DFT results

Within r2SCAN, ScC (I4/mmm) is found to have a formation energy from the elements of -0.20 eV per atom.

Within HSE06, YScB$_{2}$O$_{6}$ (#148) is found to have a cell volume per atom of 10.9 A^3/atom.

Within r2SCAN+rVV10, CaNb3O6 (Immm) is found to have a net magnetization of 0.00 Bohr magnetons per atom.

VCe$_{3}$O$_{6}$ (#148) was studied in r2SCAN+U, where its maximum on-site magnetic moment equals 2.22 Bohr magnetons, its magnetization equals 0.39 T, its magnitude of the spin polarization at the Fermi level equals 100 % and its E(lowest non-FM order) − E(FM) equals 8 meV per magnetic atom.

Within r2SCAN+rVV10, BiTlP$_{2}$Se$_{6}$ (#14) is found to have a bulk modulus K of 25 GPa.

Within phonons alone in r2SCAN, at 300 K, Y$_{2}$B$_{3}$C$_{2}$ (#65) is found to have a conduction-electron mean free path at 300 K calculated with r2SCAN plus any correction for spin-orbit interaction of 7.0 nm and a phonon-limited electrical resistivity at 300 K (r2SCAN, including any spin-orbit correction) of 21.68 micro-ohm cm.

MoNb$_{3}$ (#221) was studied in r2SCAN, where its theoretical density equals 8.66 g/cm³, its signed distance to the hull of all other phases (positive above) equals 472 meV per atom, its atomization energy per atom equals 5.83 eV per atom and its electronic DOS g(E$_{F}$) equals 1.51 per eV per atom.

Within r2SCAN with the gap of HSE06, with independent particles, molybdenum trifluoride (#167) is found to have an Im(ñ) of the film at 365 nm of 0.00 and a 365 nm refractive index (RI) of the film of 1.77.

Within r2SCAN, InGd$_{3}$N (#221) is found to have a theoretical density of 8.60 g/cm³, a signed distance to the hull of all other phases (positive above) of -76 meV per atom, an atomization energy per atom of 4.93 eV per atom and an electronic DOS g(E$_{F}$) of 0.31 per eV per atom.

Within HSE06, Si$_{2}$Te (#63) is found to have a theoretical E$_{g}$ of 0.17 eV.

Within HSE06, CdMg$_{5}$S$_{6}$ (#12) is found to have a formation energy from the elements of -1.42 eV per atom.

Within perturbation theory (r2SCAN), ordered Cd$_{0.5}$Zn$_{0.5}$Te$_{0.25}$Se$_{0.75}$ (#5) is found to have an electronic contribution to the dielectric constant as entered in AMSET of 6.9.

Ni$_{3}$Ta (#59) was studied in r2SCAN, where its theoretical density equals 12.39 g/cm³, its signed distance to the hull of all other phases (positive above) equals -68 meV per atom, its atomization energy per atom equals 5.79 eV per atom and its electronic DOS g(E$_{F}$) equals 0.59 per eV per atom.

CuLuSrSe$_{3}$ (#63) was studied in HSE06, where its theoretical E$_{g}$ equals 1.94 eV.

Within r2SCAN, CsBSe$_{3}$ (#14) is found to have a r2SCAN electronic dielectric constant of 4.56.

Within r2SCAN, indium monoxide (#221) is found to have a formation energy from the elements of -0.46 eV per atom.

V$_{2}$TiO$_{6}$ (#8) was studied in r2SCAN+U, where its net magnetization equals 0.00 Bohr magnetons per atom.

the (10$\bar{1}$1) Ga$_{2}$SrSb$_{2}$O$_{7}$ surface (#155) was studied in r2SCAN, where its surface energy equals 0.80 J/m^2.

BiSb$_{3}$O$_{9}$ (#11) was studied in Meep, on r2SCAN+rVV10 with the gap of HSE06, where its WGP ER (λ = 248 nm) equals 11.8 dB and its wire-grid polarizer transmittance at 248 nm equals 66 %.

Fe5Al6 (I4/mmm) was studied in r2SCAN, where its cell volume per atom equals 12.9 A^3/atom.

MnCo$_{3}$Na$_{3}$O$_{8}$ (#166) (temperature: 300, mass of: Na, mass: 87.0) was studied in Boltzmann equation in r2SCAN+U, with Na's mass set to 87 (remark: without scattering by spins), where its b-axis lattice thermal conductivity κ$_{l}$ at T = 300 K from Boltzmann transport theory in r2SCAN+U, with one element assigned a different mass equals 16.63 W m⁻¹ K⁻¹ and its lattice thermal conductivity along the c axis at 300 K (BTE, r2SCAN+U, one element's mass altered) equals 4.21 W m⁻¹ K⁻¹.

Within r2SCAN+rVV10, In3Se2 (R-3m) is found to have a bulk modulus K of 32 GPa.

Within r2SCAN, CdGeAsP (#24) is found to have a net magnetization of 0.00 Bohr magnetons per atom.

Within r2SCAN, the (31$\bar{1}$) Ir$_{2}$Mg$_{3}$P$_{2}$ surface (#12) is found to have a work function φ of 3.71 eV.